First-principles data

Formula; Symmetry; Case; Method; Cleavage energy Ecl [J/m²]
3R-WS2; R3m; sheet, 5 layers; PBE+D3(BJ); 0.58
NbSTe; R3m; sheet, 1 layer; vdW-DF-C09; 0.54